zinc-blende SiGe (space group F-43m), Ga on Si's site next to interstitial H, an ordered alloy, net spin 1 μB at charge -1 and 0 μB at charge -2, in a metastable form at charge -1 by HISS + one-dimensional multiphonon theory with HSE06 coupling (remark: one charge is never the lowest (negative U); the pair isn't bound at some charges; other routes probably dominate; such values missed their lab check badly, and real capture can be far faster) → electron trapping cross-section at 300 K, direct multiphonon mechanism, trap charge -1 before capture 2.8e-18 cm²
reconstructed bare m-HfO2 (001), with O swapped for 2 Br at 2.8 nm⁻², recoil ejection of HfBr2 from the surface, collective outward surface-normal recoil of 11.77 eV on HfBr2 with its co-shared ligands, 3 Hf-O and 2 Br-Hf substrate bonds, Hf 2.47 Å below the highest atom, 1.06 nm² cell, 0 K, one trajectory, ejecta = kicked atoms and ligands that came along, less those that separated by r2SCAN molecular dynamics (remark: may be off, as the trajectory didn't conserve energy well) → greatest force pulling the departing fragment back 5.80 eV/Å, height of the departing fragment above its starting position at the greatest restoring force 0.98 Å
boron nitride, N primary knock-on atom (PKA), hexagonal BN structure, bonded to 3 B, 192-atom cell at 0 K, at r2SCAN+rVV10's lattice, kicked about 3° off [11-20], 33° from pointing at a bonded neighbour, on a line that passes 0.1 Å from the N atom 2.5 Å ahead by r2SCAN molecular dynamics → maximum displacement of the primary knock-on atom after a recoil of 35.7 eV 3.31 Å
In-Zn-O in the amorphous phase (In:Zn at. ratio 1:2), In atom (bonded to 6 O; 2.70 Å from the defect) at interstitial H (charge -1; as a hydroxyl; nearest metals Zn at 2.4 Å, Zn at 2.4 Å, In at 2.6 Å, In at 2.7 Å and Zn at 2.7 Å) by HSE06 on r2SCAN geometries (remark: such values missed their lab check, which had only other elements; a learned potential made the glass; it may ionize in a larger cell; metals trap two of the electrons, and in HSE06 such forms are almost never as stable as charge +1; includes a lasting rearrangement of the glass) → ¹¹⁵In quadrupolar coupling constant C_Q 217 MHz
orthorhombic yttrium fluoride (space group Pnma), interstitial carbon atom by HSE06 (remark: this charge state isn't settled) → r_min(C–F), charge state q = +4 1.29 Å, r_min(C–F), charge state q = +2 1.38 Å, r_min(C–F), charge state q = -1 1.47 Å, r_min(C–Y), charge state q = -4 2.20 Å
antipolar Pbca Hf0.5Zr0.5O2 (100) slab in vacuum (6 cation layers), indexing cell: 10.0 × 5.2 × 5.1 Å, cation order: alternating Hf/Zr planes, NH3 coverage: 1 per 27 Å² cell on each face by r2SCAN+rVV10 (remark: not checked against measurements; sensitive to the arrangement of H; the k-mesh can miss a band edge) → ionisation energy (mean of both faces) 5.44 eV, electron affinity χ (two-surface average) 1.19 eV, theoretical VBM–CBM gap (counting any surface states) 4.25 eV
loss of one H atom from adsorbed HCOOH to the Mo(321) surface, leaving HCOO* and H*, at a C6H6 precoverage of 1.2 per nm², 1.67 nm² surface supercell by optB88-vdW//rev-vdW-DF2 (remark: not checked against measurements) → reaction energy with each species adsorbed separately -1.54 eV
Cu on In's site near the interface of amorphous HfO2 on amorphous In3GaZn2O8, 0.6 Å into the amorphous In3GaZn2O8 from interface 2, at a site bonded to 6 O by HSE06 (remark: one site in one model) → total spin magnetic moment (q = -2) 0.00 μ_B, length of the shortest bond formed by the Cu atom, with O, charge state -2 2.052 Å, IAO charge of the Cu atom, charge state -2 0.75 e
Ga-Zn-O in the amorphous phase (Ga:Zn at. ratio 1:2), O atom (bonded to 2 Ga and 1 Zn; 3.22 Å from the defect) at an O vacancy holding one H (charge -1; as H on metal; the missing O was bonded to 1 Ga and 3 Zn; nearest metals Ga at 1.7 Å, Zn at 1.9 Å, Zn at 2.1 Å, Zn at 2.3 Å and Ga at 3.5 Å) by r2SCAN (remark: such values missed their lab check; a learned potential made the glass; metals trap two of the electrons, and in HSE06 such forms are almost never as stable as charge +1) → ¹⁷O C_Q 4.17 MHz, electric field gradient asymmetry parameter 0.80
gallium arsenide, zinc-vacancy pair (Zn_{Ga}–Va_{As}), charge +1, spin 1/2, about Cs symmetry, nucleus: Ga with 4 As at 2.45 to 2.47 Å, 4.04 Å from the atom with the most spin by r2SCAN on HSE06 geometries (remark: this charge is never the stable one; the isotropic part lacks core polarization; in a test radical the isotropic part was over 25% off the all-electron value) → Fermi contact term for ⁶⁹Ga 60.2 MHz, Ga-69 dipolar hyperfine constant A_dip (A∥ = A_iso + 2A_dip) 4.91 MHz
Cu adatom on V(110) by RPBE (remark: the same calculation in r2SCAN+rVV10 missed its lab check on metal adatoms; the slab's magnetism may be an artefact) → atomic adsorption energy with respect to the isolated atom (negative means binding) -3.141 eV
missing O atom near the interface of a GeO2 film on Ge(001), 5.1 Å into the amorphous GeO2 from interface 2, total charge 0, reaction: Ge-Ge + HF → Ge-F + H-Ge by HISS + transition-state theory with a kT/h prefactor (remark: one path at one site in one model; may include a change elsewhere in the stack; not checked against measurements) → log₁₀ of the forward reaction rate (s⁻¹) including zero-point energy at 125 °C -1.0, log₁₀ of the forward reaction rate (s⁻¹) including zero-point energy at 400 °C 4.9, common logarithm of the zero-point-corrected back-reaction rate in s⁻¹ at 125 °C -16.7, common logarithm of the zero-point-corrected back-reaction rate in s⁻¹ at 400 °C -4.4